DFT results

r2SCAN meta-GGA run on InO (I4/mmm, no. 139) finished: mean Bader charge (In) = 1.31 e, mean Bader charge (O) = -1.31 e
r2SCAN meta-GGA run on TiTa2Pt (P42/mmc) finished: quadrupole coupling size (Ta) = 1114 MHz, highest NQR line (Ta) = 235 MHz
r2SCAN meta-GGA run on MgSc₂Se₄ spinel finished: elastic constant (C11) = 82.4 GPa, elastic constant (C12) = 53.0 GPa, elastic constant (C44) = 32.2 GPa
r2SCAN+U run on F₂Fe₂O₈PbV₂ (C2/m, no. 12) finished: energy above hull = 22 meV/atom, density = 4.87 g/cm³, formation energy with spin-orbit coupling = -2.124 eV/atom
r2SCAN meta-GGA run on Mg3RuPt12 (P4/mmm) finished: net magnetic moment = 0.0 μB per atom
r2SCAN meta-GGA run on SrMg16Al12 (R3m) finished: volume = 20 Å³ per atom
r2SCAN meta-GGA run on Ca₂Ga₃GeZn₄ (P4̄m2, no. 115) finished: permittivity at 633 nm (ε1) = -1.2, permittivity at 633 nm (ε2) = 18
r2SCAN+rVV10 shifted to the HSE06 gap run on Ba₃Br₈K₂ (Cmmm, no. 65) finished: refractive index at long wavelengths = 1.74, electronic permittivity = 3.03, refractive index at 589 nm = 1.77, birefringence at long wavelengths = 0.013, birefringence at 589 nm = 0.015, Abbe number = 34